| formula | system | method | remark | quadrupole coupling eQVzz/h of ¹¹⁵In [MHz] |
|---|---|---|---|---|
| cubic diindium trioxide | Ir_In defect, charge +1, spin 1/2, on the In site with 6 O at a mean 2.18 Å, about Ci symmetry, nucleus: In with 6 O at 2.11 to 2.29 Å, 3.35 Å from the atom with the most spin, mean of 2 alike | r²SCAN on HSE06 geometries | the sign means little, as η is near 1 | -144 |